Calculated properties

According to r2SCAN meta-GGA, Li5Ni2NbO8 (Pc, no. 7) has an E_form of -2.08 eV per atom. According to HSE06 hybrid DFT, ordered Zr0.5Ti0.5F3 (Fm-3m, no. 225) has a highest magnetic moment on any atom of 1.40 Bohr magnetons, a magnetization of 0.00 T and an energy by which FM order is favored over the best competing order of -2 meV per magnetic atom. At the HSE06 hybrid DFT level, CaP (calcium monophosphide) (P-62m, no. 189) shows a calculated lowest direct bandgap of 1.74 eV. At the HSE06 hybrid DFT level, Mn3FeGaS6 (P63) shows an E_form of -0.94 eV per atom. At the r2SCAN meta-GGA level, CsPbBr3 (cesium lead tribromide) (Cmcm, no. 63) shows a magnetic moment per atom of 0.00 Bohr magnetons per atom. According to r2SCAN+U, Na2WTcO6 (C2/m, no. 12) has a D_calc of 6.24 g/cc and a signed distance to the hull of all other phases (positive above) of 17 meV atom⁻¹. According to r2SCAN meta-GGA, CsAgBr3 (I4/mcm) has a D_calc of 4.92 g/cc, an atomization energy per atom of 2.61 eV per atom and a D(EF) of 0.20 per eV per atom. At the r2SCAN meta-GGA level, ScPt2In (I4/mmm, no. 139) shows a K0 of 159 GPa. According to r2SCAN+rVV10, CsAgTe (I4/mmm) has a D_calc of 4.15 g/cc and an atomization energy per atom of 2.76 eV per atom. According to HSEsol, Na2CdSiS4 (I-4, no. 82) has a mean atomic volume of 23.7 Å³ per atom. According to r2SCAN meta-GGA, TiZn (Fd-3m, no. 227) has a K0 of 104 GPa. According to DFT (PBE), TiNbCl6 (Fdd2, no. 43) has an E_form of -1.43 eV per atom. At the DFT (PBE) level, La2SbO3(BO3) (Pm, no. 6) shows an E_form of -2.66 eV per atom. According to r2SCAN meta-GGA, SrTiF6 (strontium fluorotitanate) (R-3, no. 148) has a D_calc of 2.82 g/cc and an atomization energy per atom of 5.38 eV per atom. According to HSE06 hybrid DFT, LiSr2Nb3O10 (I-4m2, no. 119) has a calculated lowest direct bandgap of 3.35 eV. At the PBEsol+DMFT at 600 K with no U on the anions, paramagnetic level, Na3NiO3 (Cmc21, no. 36) (double counting: following, kelvin: 600) shows a PM-state E_gap (DMFT) of 0.8 eV, a largest long-lived local moment along one axis in paramagnetic DMFT of 2.2 Bohr magnetons and a maximum instantaneous local moment along a single axis (DMFT) of 2.27 Bohr magnetons.